{"formula": "Ir₄Au₅Ni", "sg": "P4/mmm, #123", "case": "cell parameters taken from Ir₄Rh₅Ni", "xc": "DFT-r2SCAN", "D(E) averaged from about 0.2 eV below to about 0.2 eV above EF [states/eV per atom]": 1.193}